First-principles data

| formula | space group | case | functional | remark | result |
|---|---|---|---|---|---|
| rhombohedral SnZrHfSe₆ | No. 148 | R-3 order with 100% unlike pairs | vdW-DF2 | doubtful: it includes the strain energy of another functional's geometry | total energy with respect to the R3-ordered phase 0.029 meV/atom |
| brownmillerite Al₂Ca₂O₅ | - | at 2 GPa | SCAN | - | theoretical bandgap energy 4.29 eV |
| tetragonal SnNi₃Pt₄ | No. 139 | spins ferromagnetic | DFT (PBEsol) | - | mean atomic volume 13.9 A^3/atom |
| tetragonal Al₆CrTi | No. 123 | - | MACE-MPA-0 (machine-learned potential) | - | mean atomic volume 15.0 A^3/atom |
| tetragonal CoGe₂ | No. 140 | - | PET-OMat-S (machine-learned potential) | - | G_Hill 66.42 GPa; Young's modulus (Voigt–Reuss–Hill average) 169.5 GPa; single-crystal elastic constant C11 255.1 GPa; single-crystal elastic constant C12 72.26 GPa; single-crystal elastic constant C13 62.74 GPa; single-crystal elastic constant C33 232.2 GPa |
| Ta2Se5 | Pmmn | - | r²SCAN+D3(BJ) | - | E_form -0.54 eV per atom |
| tetragonal SiTe₂ | No. 140 | - | DFT-LDA | - | E_form 0.27 eV per atom |
| trigonal Sn₃Se₄Te₂ | No. 156 | - | rev-vdW-DF2 | - | theoretical bandgap energy 0.00 eV |